Calculated properties

## zinc-blende GaAs (F-43m)
DFT (r2SCAN) results
one-dimensional rms displacement of Ga atoms at 298 K: 0.092 angstrom
one-dimensional rms displacement of As atoms at 298 K: 0.084 angstrom

## CsCl-type YbRh
DFT (r2SCAN) results
one-dimensional rms displacement of Yb atoms at 298 K: 0.082 angstrom
one-dimensional rms displacement of Rh atoms at 298 K: 0.087 angstrom

## CH4N3Rb (rubidium guanidinate) (Pnma)
r2SCAN+rVV10 results
one-dimensional rms displacement of Rb atoms at 298 K: 0.147 angstrom
one-dimensional rms displacement of C atoms at 298 K: 0.124 angstrom
one-dimensional rms displacement of N atoms at 298 K: 0.151 angstrom
one-dimensional rms displacement of H atoms at 298 K: 0.185 angstrom

## Mg2NiO3 (C2/m)
r2SCAN+U results
one-dimensional rms displacement of Mg atoms at 298 K: 0.063 angstrom
one-dimensional rms displacement of Ni atoms at 298 K: 0.059 angstrom
one-dimensional rms displacement of O atoms at 298 K: 0.064 angstrom

## TbAsO4 (I41/amd)
DFT (r2SCAN) results
one-dimensional rms displacement of Tb atoms at 298 K: 0.065 angstrom
one-dimensional rms displacement of As atoms at 298 K: 0.063 angstrom
one-dimensional rms displacement of O atoms at 298 K: 0.091 angstrom

## Ni3B (trinickel boride) (Pnma)
DFT (r2SCAN) results
one-dimensional rms displacement of Ni atoms at 298 K: 0.068 angstrom
one-dimensional rms displacement of B atoms at 298 K: 0.079 angstrom

## CaAl2O(BO3)2 (R-3c)
DFT (r2SCAN) results
one-dimensional rms displacement of Ca atoms at 298 K: 0.088 angstrom
one-dimensional rms displacement of Al atoms at 298 K: 0.077 angstrom
one-dimensional rms displacement of B atoms at 298 K: 0.081 angstrom
one-dimensional rms displacement of O atoms at 298 K: 0.104 angstrom

## BaIn2Si3O10 (P21/m)
DFT (r2SCAN) results
one-dimensional rms displacement of Ba atoms at 298 K: 0.085 angstrom
one-dimensional rms displacement of In atoms at 298 K: 0.069 angstrom
one-dimensional rms displacement of Si atoms at 298 K: 0.066 angstrom
one-dimensional rms displacement of O atoms at 298 K: 0.089 angstrom

## cubic trihafnium tetranitride (I-43d)
DFT (r2SCAN) results
one-dimensional rms displacement of Hf atoms at 298 K: 0.057 angstrom
one-dimensional rms displacement of N atoms at 298 K: 0.063 angstrom

## Hf6Co23 (Fm-3m)
DFT (r2SCAN) results
one-dimensional rms displacement of Hf atoms at 298 K: 0.069 angstrom
one-dimensional rms displacement of Co atoms at 298 K: 0.065 angstrom

## Cs2HPO4·2H2O (P21/c)
DFT (r2SCAN) results
one-dimensional rms displacement of Cs atoms at 298 K: 0.161 angstrom
one-dimensional rms displacement of H atoms at 298 K: 0.191 angstrom
one-dimensional rms displacement of P atoms at 298 K: 0.128 angstrom
one-dimensional rms displacement of O atoms at 298 K: 0.167 angstrom

## As2S5 (arsenic(V) sulfide) (C2/c)
r2SCAN+rVV10 results
one-dimensional rms displacement of As atoms at 298 K: 0.160 angstrom
one-dimensional rms displacement of S atoms at 298 K: 0.178 angstrom